Calculated properties

In0.6875Ga0.3125As/In0.25Al0.75As0.5625Sb0.4375 on InP(001) | HSE06 with spin–orbit coupling | electron barrier from the first layer into the second: 1.08 eV | hole barrier from the first layer into the second: -0.0726 eV | calculated first layer's gap: 0.477 eV | calculated second layer's gap: 1.49 eV
In0.5625Al0.125Ga0.3125As/In0.125Al0.875As0.5Sb0.5 heterojunction, coherently strained to (001)-oriented InP | HSE06 with spin–orbit coupling | electron barrier from the first layer into the second: 0.859 eV | hole barrier from the first layer into the second: -0.119 eV | calculated first layer's gap: 0.771 eV | calculated second layer's gap: 1.51 eV
GaSb0.875As0.125/Al0.9375In0.0625As heterojunction, coherently strained to (001)-oriented AlAs0.55Sb0.45 | HSE06 with spin–orbit coupling | electron barrier from the first layer into the second: -0.148 eV | hole barrier from the first layer into the second: 1.14 eV | calculated first layer's gap: 0.656 eV | calculated second layer's gap: 1.65 eV
ZnO/Mg0.25Cd0.1875Zn0.5625O on ZnO(10−10) | HSE06 with spin–orbit coupling | electron barrier from the first layer into the second: -0.0812 eV | calculated first layer's gap: 2.47 eV | calculated second layer's gap: 2.59 eV
Sn0.125Ge0.875/Si0.21875Ge0.65625Sn0.125 heterojunction, coherently strained to (001)-oriented Sn0.125Ge0.875 | HSE06 with spin–orbit coupling | electron barrier from the first layer into the second: 0.282 eV | hole barrier from the first layer into the second: 0.106 eV | calculated first layer's gap: 0.268 eV | calculated second layer's gap: 0.656 eV
Na0.5K0.5SbO3/silver tantalate heterojunction, coherently strained to (001)-oriented KTaO3 | a dielectric-dependent hybrid with spin–orbit coupling (remark: this method failed a lab check: barrier for electrons) | electron barrier from the first layer into the second: 2.18 eV
Cd0.3125Hg0.6875Te/Hg0.375Cd0.625S0.0625Te0.9375 heterojunction, coherently strained to (001)-oriented CdTe | HSE06 with spin–orbit coupling | electron barrier from the first layer into the second: 0.291 eV | hole barrier from the first layer into the second: 0.147 eV | calculated first layer's gap: 0.105 eV | calculated second layer's gap: 0.543 eV
Si0.375Ge0.5625Sn0.0625/Ge0.125Si0.875 heterojunction, coherently strained to (001)-oriented Ge0.125Si0.875 | HSE06 with spin–orbit coupling | electron barrier from the first layer into the second: -0.158 eV | hole barrier from the first layer into the second: 0.685 eV | calculated first layer's gap: 0.545 eV | calculated second layer's gap: 1.07 eV
β-Ga1.75Al0.25O3/β-Ga0.75Al1.25O3 heterojunction, coherently strained to (001)-oriented β-Ga1.75Al0.25O3 | a dielectric-dependent hybrid with spin–orbit coupling | electron barrier from the first layer into the second: 0.935 eV | calculated first layer's gap: 5.30 eV | calculated second layer's gap: 6.41 eV
Cd0.3125Hg0.6875Te/Hg0.375Cd0.375Mg0.25Te heterojunction, coherently strained to (001)-oriented CdTe | HSE06 with spin–orbit coupling | electron barrier from the first layer into the second: 0.560 eV | hole barrier from the first layer into the second: 0.284 eV | calculated first layer's gap: 0.105 eV | calculated second layer's gap: 0.948 eV
GaSb0.5As0.5/aluminum arsenide heterojunction, coherently strained to (110)-oriented In0.0625Ga0.9375As | HSE06 with spin–orbit coupling | electron barrier from the first layer into the second: 0.0462 eV | hole barrier from the first layer into the second: 1.22 eV | calculated first layer's gap: 0.717 eV | calculated second layer's gap: 1.99 eV
aluminum nitride/Ga0.375Al0.625N heterojunction, coherently strained to (0001)-oriented Ga0.375Al0.625N | HSE06 with spin–orbit coupling | electron barrier from the first layer into the second: -0.623 eV | calculated first layer's gap: 5.43 eV | calculated second layer's gap: 4.61 eV
La0.5Bi0.5Al0.25Sc0.75O3/sodium antimonate heterojunction, coherently strained to (001)-oriented SrTiO3 | a dielectric-dependent hybrid with spin–orbit coupling (remark: this method failed a lab check: barrier for electrons) | electron barrier from the first layer into the second: -1.89 eV
In0.625Al0.0625Ga0.3125As/In0.125Al0.4375Ga0.4375As heterojunction, coherently strained to (001)-oriented InP | HSE06 with spin–orbit coupling | electron barrier from the first layer into the second: 0.574 eV | hole barrier from the first layer into the second: 0.0945 eV | calculated first layer's gap: 0.630 eV | calculated second layer's gap: 1.30 eV
Ga0.75In0.25N/aluminum nitride heterojunction, coherently strained to (0001)-oriented GaN | HSE06 with spin–orbit coupling | electron barrier from the first layer into the second: 2.02 eV | calculated first layer's gap: 2.30 eV | calculated second layer's gap: 5.08 eV
Ge0.90625Sn0.09375/Si0.09375Ge0.78125Sn0.125 on Ge(001) | HSE06 with spin–orbit coupling | electron barrier from the first layer into the second: 0.0358 eV | hole barrier from the first layer into the second: 0.0386 eV | calculated first layer's gap: 0.459 eV | calculated second layer's gap: 0.533 eV